Simulation summary

| formula | symmetry | theory | result |
|---|---|---|---|
| Na2Sr3Pd | Cmmm | r2SCAN | product λ⟨ω²⟩ of EPC constant and mean square phonon frequency in r2SCAN, with any SOC correction 13 meV²; logarithmic average phonon frequency ω_log in r2SCAN, including any spin-orbit correction 7.0 meV |
| AlB2-type vanadium diboride | P6/mmm | r2SCAN | product λ⟨ω²⟩ of EPC constant and mean square phonon frequency in r2SCAN, with any SOC correction 903 meV²; logarithmic average phonon frequency ω_log in r2SCAN, including any spin-orbit correction 43.9 meV; defect-free depairing current density j_dp 0.00 MA/cm² |
| tetragonal Ba4Nb3O10 | I4/mmm | r2SCAN | product λ⟨ω²⟩ of EPC constant and mean square phonon frequency in r2SCAN, with any SOC correction 454 meV²; logarithmic average phonon frequency ω_log in r2SCAN, including any spin-orbit correction 32.9 meV; thermodynamic critical field μ₀H_c(T = 0 K) 0 mT |
| trigonal TmAl2Ge2 | P-3m1 | r2SCAN | product λ⟨ω²⟩ of EPC constant and mean square phonon frequency in r2SCAN, with any SOC correction 137 meV²; logarithmic average phonon frequency ω_log in r2SCAN, including any spin-orbit correction 14.4 meV |
| Hf2CSb | P63/mmc | Eliashberg theory (on r2SCAN's linear response, with PBEsol's spin-orbit correction) | product λ⟨ω²⟩ of EPC constant and mean square phonon frequency in r2SCAN, with any SOC correction 364 meV²; logarithmically averaged phonon energy ħω_log 15.0 meV |
| cubic Sr3BiO | Pm-3m | Eliashberg theory (on r2SCAN's linear response, with PBEsol's spin-orbit correction) | product λ⟨ω²⟩ of EPC constant and mean square phonon frequency in r2SCAN, with any SOC correction 99 meV²; logarithmic average phonon frequency ω_log in r2SCAN, including any spin-orbit correction 10.4 meV |
| rock-salt thorium monoarsenide | - | Eliashberg theory (on r2SCAN's linear response, with PBEsol's spin-orbit correction) | product λ⟨ω²⟩ of EPC constant and mean square phonon frequency in r2SCAN, with any SOC correction 84 meV²; logarithmic average phonon frequency ω_log in r2SCAN, including any spin-orbit correction 12.2 meV |
| rhombohedral Th2PbC | R-3m | Eliashberg theory (on r2SCAN's linear response, with PBEsol's spin-orbit correction) | product λ⟨ω²⟩ of EPC constant and mean square phonon frequency in r2SCAN, with any SOC correction 243 meV²; logarithmic average phonon frequency ω_log in r2SCAN, including any spin-orbit correction 8.0 meV |
| cubic Y3MgN | Pm-3m | r2SCAN | product λ⟨ω²⟩ of EPC constant and mean square phonon frequency in r2SCAN, with any SOC correction 89 meV²; logarithmically averaged phonon energy ħω_log 10.1 meV |
| tetragonal YCuSb2 | P4/nmm | Eliashberg theory (on r2SCAN's linear response, with PBEsol's spin-orbit correction) | product λ⟨ω²⟩ of EPC constant and mean square phonon frequency in r2SCAN, with any SOC correction 74 meV²; logarithmically averaged phonon energy ħω_log 10.2 meV |
| cubic Sc6Mg2N | Fm-3m | r2SCAN | product λ⟨ω²⟩ of EPC constant and mean square phonon frequency in r2SCAN, with any SOC correction 133 meV²; logarithmic average phonon frequency ω_log in r2SCAN, including any spin-orbit correction 22.6 meV |
| B2 YCd | Pm-3m | r2SCAN | product λ⟨ω²⟩ of EPC constant and mean square phonon frequency in r2SCAN, with any SOC correction 57 meV²; logarithmic average phonon frequency ω_log in r2SCAN, including any spin-orbit correction 10.2 meV |
| Ti8C4N | R-3m | r2SCAN | product λ⟨ω²⟩ of EPC constant and mean square phonon frequency in r2SCAN, with any SOC correction 622 meV²; logarithmic average phonon frequency ω_log in r2SCAN, including any spin-orbit correction 39.7 meV |
| Li5Sr3Ag2 | P4/mbm | r2SCAN | product λ⟨ω²⟩ of EPC constant and mean square phonon frequency in r2SCAN, with any SOC correction 86 meV²; logarithmically averaged phonon energy ħω_log 10.0 meV |
| Mg7Pd2Ga2 | C2/m | r2SCAN | product λ⟨ω²⟩ of EPC constant and mean square phonon frequency in r2SCAN, with any SOC correction 112 meV²; logarithmically averaged phonon energy ħω_log 14.7 meV |
| hexagonal TbPd2Cu3 | P6/mmm | r2SCAN | product λ⟨ω²⟩ of EPC constant and mean square phonon frequency in r2SCAN, with any SOC correction 41 meV²; logarithmic average phonon frequency ω_log in r2SCAN, including any spin-orbit correction 11.7 meV |
| orthorhombic NbRhSi | Pnma | r2SCAN | product λ⟨ω²⟩ of EPC constant and mean square phonon frequency in r2SCAN, with any SOC correction 95 meV²; logarithmically averaged phonon energy ħω_log 22.3 meV |
| orthorhombic Y2HfN3 | Immm | Eliashberg theory (on r2SCAN's linear response, with PBEsol's spin-orbit correction) | product λ⟨ω²⟩ of EPC constant and mean square phonon frequency in r2SCAN, with any SOC correction 727 meV²; logarithmic average phonon frequency ω_log in r2SCAN, including any spin-orbit correction 32.7 meV |
| orthorhombic Sr3In2Ge | Cmcm | r2SCAN | product λ⟨ω²⟩ of EPC constant and mean square phonon frequency in r2SCAN, with any SOC correction 31 meV²; logarithmic average phonon frequency ω_log in r2SCAN, including any spin-orbit correction 8.5 meV |
| tetragonal Er5BS4 | I4/m | r2SCAN | product λ⟨ω²⟩ of EPC constant and mean square phonon frequency in r2SCAN, with any SOC correction 235 meV²; logarithmic average phonon frequency ω_log in r2SCAN, including any spin-orbit correction 18.6 meV |
| LaCoAl4 | Pmma | r2SCAN | product λ⟨ω²⟩ of EPC constant and mean square phonon frequency in r2SCAN, with any SOC correction 102 meV²; logarithmic average phonon frequency ω_log in r2SCAN, including any spin-orbit correction 17.3 meV; thermodynamic critical field μ₀H_c(T = 0 K) 0 mT |
| orthorhombic WPt2 | Immm | Eliashberg theory (on r2SCAN's linear response, with PBEsol's spin-orbit correction) | product λ⟨ω²⟩ of EPC constant and mean square phonon frequency in r2SCAN, with any SOC correction 127 meV²; logarithmically averaged phonon energy ħω_log 14.3 meV |
| tetragonal ScZnAl2 | P4/mmm | r2SCAN | product λ⟨ω²⟩ of EPC constant and mean square phonon frequency in r2SCAN, with any SOC correction 144 meV²; logarithmic average phonon frequency ω_log in r2SCAN, including any spin-orbit correction 23.1 meV |
| monoclinic Ta2Nb2C3 | C2/m | Eliashberg theory (on r2SCAN's linear response, with PBEsol's spin-orbit correction) | product λ⟨ω²⟩ of EPC constant and mean square phonon frequency in r2SCAN, with any SOC correction 722 meV²; logarithmic average phonon frequency ω_log in r2SCAN, including any spin-orbit correction 26.5 meV |
| hexagonal Hf2GaN | P6_3/mmc | Eliashberg theory (on r2SCAN's linear response, with PBEsol's spin-orbit correction) | product λ⟨ω²⟩ of EPC constant and mean square phonon frequency in r2SCAN, with any SOC correction 288 meV²; logarithmic average phonon frequency ω_log in r2SCAN, including any spin-orbit correction 17.2 meV |
| tetragonal tin monophosphide | - | Eliashberg theory (on r2SCAN's linear response, with PBEsol's spin-orbit correction) | product λ⟨ω²⟩ of EPC constant and mean square phonon frequency in r2SCAN, with any SOC correction 190 meV²; logarithmic average phonon frequency ω_log in r2SCAN, including any spin-orbit correction 18.2 meV |
| monoclinic Sc8As4Se3 | C2/m | r2SCAN | product λ⟨ω²⟩ of EPC constant and mean square phonon frequency in r2SCAN, with any SOC correction 148 meV²; logarithmically averaged phonon energy ħω_log 20.5 meV |
| MAX-phase Ti2GaN | - | r2SCAN | product λ⟨ω²⟩ of EPC constant and mean square phonon frequency in r2SCAN, with any SOC correction 414 meV²; logarithmic average phonon frequency ω_log in r2SCAN, including any spin-orbit correction 28.4 meV |
| hexagonal AuPb | P6_3/mmc | Eliashberg theory (on r2SCAN's linear response, with PBEsol's spin-orbit correction) | product λ⟨ω²⟩ of EPC constant and mean square phonon frequency in r2SCAN, with any SOC correction 30 meV²; logarithmic average phonon frequency ω_log in r2SCAN, including any spin-orbit correction 5.9 meV |
| alpha-MoSi2 | I4/mmm | r2SCAN | product λ⟨ω²⟩ of EPC constant and mean square phonon frequency in r2SCAN, with any SOC correction 130 meV²; logarithmic average phonon frequency ω_log in r2SCAN, including any spin-orbit correction 32.0 meV |
| hexagonal ordered Sc1.5In0.5N | P6_3/mmc | r2SCAN | product λ⟨ω²⟩ of EPC constant and mean square phonon frequency in r2SCAN, with any SOC correction 357 meV²; logarithmically averaged phonon energy ħω_log 24.0 meV |
| tetragonal KCo2P2 | I4/mmm | r2SCAN | product λ⟨ω²⟩ of EPC constant and mean square phonon frequency in r2SCAN, with any SOC correction 169 meV²; logarithmically averaged phonon energy ħω_log 24.2 meV |